Simulation summary

With r²SCAN, we obtain for H_i in a-Sn-Zn-O (Sn:Zn = 1:2) (sample-averaged) (remark: a learned potential made the glass; not checked against measurements; the RPA puts such levels lower in energy) a transition level below conduction band (+1/-1, between each charge's most stable site, counting only the hydride at -1) of -0.93 eV. Calculations on an O vacancy in amorphous In-Ga oxide (In:Ga = 1:1) (180-atom sample no. 4) with HISS (remark: a learned potential made the glass; not checked against measurements) yield a transition level below conduction band (+2/0, between each charge's most stable site) of 0.21 eV. Calculations on H_i in a-In-Al-Zn-O (In:Al:Zn = 3:1:2) (154-atom model no. 5) with HISS (remark: a learned potential made the glass; not checked against measurements) yield a transition level below conduction band (+1/-1, between each charge's most stable site, counting only the hydride at -1) of -0.55 eV and a transition level below conduction band (+1/-1, between each charge's most stable site) of -0.30 eV. With r²SCAN, we obtain for oxygen interstitial (O_i) in amorphous In2O3 (at a site where it relaxes in charge state 0 to a peroxide ion, with O–In bonds of 2.12 and 2.20 Å on one O and 2.17 and 2.21 Å on the other) (remark: a learned potential made the glass; not checked against measurements, and a related check on crystals missed; the RPA puts such levels lower in energy; one site in one model; includes a lasting rearrangement of the glass) a transition level below conduction band (0/-2) of 0.76 eV. With r2SCAN+rVV10 + spin-orbit coupling, we obtain for the Zr adatom defect in free-standing monolayer h-BN (remark: the conduction band edge is a weakly bound state; such values missed their lab check) a transition level below conduction band (+2/+1) of 6.84 eV and a transition level below conduction band (+1/0) of 3.28 eV. With DD-RSH-CAM, we obtain for an Al interstitial defect in B-Nb2O5 (C2/c, no. 15) (remark: a lower state may be missing; this method missed its lab check) a transition level below conduction band (+3/+2) of 0.78 eV. Calculations on oxygen vacancy in amorphous Ga–Zn–O (Ga:Zn = 1:1) (162-atom model no. 4) with HSE06 (relaxed in HSE06) (remark: a learned potential made the glass; not checked against measurements; the RPA puts such levels lower in energy; corrected for the glass's own relaxation) yield a transition level below conduction band (+2/0, between each charge's most stable site) of 0.15 eV. With HSE06 (relaxed in HSE06), we obtain for V_O in a-Al-Sn-Zn-O (Al:Sn:Zn = 1:2:4) (site-averaged) (remark: a learned potential made the glass; not checked against measurements; the RPA puts such levels lower in energy) a transition level below conduction band (+2/0) of 0.33 eV, a transition level below conduction band (+2/0, after any downhill hop at each charge) of 0.20 eV and a transition level below conduction band (+2/0, with both charges kept at one site) of 0.40 eV. Calculations on an H-occupied O vacancy in amorphous In-Y oxide with In:Y = 5:1 (site-averaged) with HSE06 (remark: a learned potential made the glass; not checked against measurements; the RPA puts such levels lower in energy; some of its traps are shallow in r2SCAN, and may ionise in a larger cell) yield a transition level below conduction band (+1/-1) of -0.70 eV and a transition level below conduction band (+1/-1, after any downhill hop at each charge) of -0.77 eV. With HISS, we obtain for H_i in a-In-Ge-O (In:Ge = 5:1) (sample-averaged) (remark: a learned potential made the glass; not checked against measurements; some of its traps are shallow in r2SCAN, and may ionise in a larger cell) a transition level below conduction band (+1/-1, between each charge's most stable site) of -0.52 eV. With HSE06, we obtain for oxygen vacancy in amorphous In–Zn–O (In:Zn = 5:1) (avg. of 8 O sites, NN = 3 In) (remark: a learned potential made the glass; not checked against measurements; the RPA puts such levels lower in energy; some of its traps are shallow in r2SCAN, and may ionise in a larger cell; leaves out sites that trap nothing; at some sites another trap is over 1 eV lower) a transition level below conduction band (+2/0) of -0.56 eV and a transition level below conduction band (+2/0, after any downhill hop at each charge) of -0.74 eV. With HISS, we obtain for interstitial H in amorphous In-Hf oxide (In:Hf = 5:1) (155-atom sample no. 4) (remark: a learned potential made the glass; not checked against measurements) a transition level below conduction band (+1/-1, between each charge's most stable site, counting only the hydride at -1) of -0.61 eV and a transition level below conduction band (+1/-1, between each charge's most stable site) of 0.01 eV. With DD-RSH-CAM, we obtain for a Ta-on-Hf substitution in ordered Hf0.5Zr0.5O2 (Cmmm, no. 65) (remark: spin-orbit coupling matters here, and is left out; less sure for a partly filled d or f shell; the carriers may be the host's own; a charge may not be stable; this method missed its lab check) a transition level below conduction band (0/-1) of 0.64 eV and a transition level below conduction band (-1/-3) of 0.44 eV. With DD-RSH-CAM, we obtain for a N interstitial defect in orthorhombic GeSe (remark: a charge may not be stable; a lower state may be missing; this method missed its lab check) a transition level below conduction band (-1/-3) of 0.09 eV. Calculations on the O2 interstitial in amorphous In-Zn oxide with a cation ratio of In:Zn = 1:1 (at a site beside a void where it rests at charge 0 as a triplet O2 molecule, with O bonded to no metal, and O bonded to In at 2.41 Å, In at 2.62 Å) with r²SCAN (remark: a learned potential made the glass; not checked against measurements, and a related check on crystals missed; one site in one model; in a larger cell the conduction band may take its electrons) yield a transition level below conduction band (0/-2) of 0.19 eV and a transition level below conduction band (-1/-2) of -0.17 eV. With HISS, we obtain for one N atom replacing one O atom in a-InGaZnO4 at a reduced density of 4.75 g/cm³ (O site originally coordinated by Ga (1.84 Å) and two In (2.04 and 2.11 Å)) (remark: a learned potential made the glass; not checked against measurements, and a related check on crystals missed; a single hole may be bound too weakly; one site in one model) a transition level below conduction band (+1/0) of 0.63 eV and a transition level above valence band (+1/0) of 2.74 eV. Calculations on H_i in a-In-Si-Zn-O (In:Si:Zn = 3:1:2) (sample-averaged) with HSE06 (remark: a learned potential made the glass; not checked against measurements; the RPA puts such levels lower in energy; some of its traps are shallow in r2SCAN, and may ionise in a larger cell) yield a transition level below conduction band (+1/-1, between each charge's most stable site) of -0.46 eV. Calculations on one Cl atom replacing one O atom in amorphous In-Zn oxide (In:Zn atomic ratio 1:5) (in place of an O atom that was bonded to four Zn atoms at 1.94, 1.94, 2.03 and 2.14 Å) with DD-PBE0 (remark: a learned potential made the glass; not checked against measurements; one site in one model; one of its charges may have a lower form; includes a lasting rearrangement of the glass) yield a transition level below conduction band (+1/-1) of -1.07 eV. Calculations on F on O's site in amorphous In-Zn oxide (In:Zn = 1:2) (at an O site originally bonded to Zn at 1.92 Å, Zn at 1.99 Å, Zn at 2.08 Å, In at 2.10 Å) with DD-PBE0 (remark: a learned potential made the glass; not checked against measurements; one site in one model; one of its charges may have a lower form) yield a transition level below conduction band (+1/-1) of -0.81 eV. Calculations on one N atom replacing one O atom in amorphous Ga-Zn oxide (Ga:Zn atomic ratio 2:1) (on a host O site, original nearest neighbours Ga (1.83 Å), Ga (1.84 Å) and Zn (2.02 Å)) with HSE06 (relaxed in HSE06) (remark: a learned potential made the glass; not checked against measurements, and a related check on crystals missed; one site in one model) yield a transition level below conduction band (+1/0) of 1.96 eV, a transition level below conduction band (0/-1) of 0.76 eV, a transition level above valence band (+1/-1) of 1.87 eV, a transition level above valence band (+1/0) of 1.27 eV and a transition level above valence band (0/-1) of 2.47 eV. Calculations on one N atom replacing one O atom in amorphous In-Ga oxide (In:Ga atomic ratio 1:5) (at an O site with original Ga–O bond lengths of 1.84, 1.91 and 1.95 Å) with HISS (remark: a learned potential made the glass; not checked against measurements, and a related check on crystals missed; one site in one model) yield a transition level below conduction band (+1/-1) of 1.60 eV and a transition level above valence band (+1/-1) of 2.50 eV. With HSE06, we obtain for an H-occupied O vacancy in amorphous In-Sn oxide with In:Sn = 9:1 (site-averaged) (remark: a learned potential made the glass; not checked against measurements; the RPA puts such levels lower in energy; some of its traps are shallow in r2SCAN, and may ionise in a larger cell; leaves out sites that trap nothing; at some sites another trap is over 1 eV lower) a transition level below conduction band (+1/-1) of -1.61 eV and a transition level below conduction band (+1/-1, after any downhill hop at each charge) of -1.64 eV. Calculations on oxygen vacancy in amorphous In–Zn–O (In:Zn = 1:3) (sample-averaged) with DD-PBE0 (remark: a learned potential made the glass; not checked against measurements; some of its traps are shallow in r2SCAN, and may ionise in a larger cell) yield a transition level below conduction band (+2/0, between each charge's most stable site) of -0.08 eV. With DD-PBE0, we obtain for N on O's site in amorphous Ga-Zn oxide (Ga:Zn = 1:2) (at an O site originally bonded to Ga at 1.86 Å, Ga at 1.88 Å, Zn at 1.96 Å) (remark: a learned potential made the glass; not checked against measurements, and a related check on crystals missed; one site in one model) a transition level below conduction band (+1/-1) of 1.94 eV and a transition level above valence band (+1/-1) of 2.04 eV.